Simulation summary

- orthorhombic CuSrO2, substitutional P on the O site (PO) (3-fold site), with 6.25% phosphorus: DFT (PBE) density of states N(E) averaged over approximately EF ± 0.4 eV 0.239 states/eV per atom
- AlGaInAs3 in Imm2, orthorhombic, (010)-oriented surface, slab thickness = 4.1 Å: DFT (PBEsol) ionization potential 5.2 eV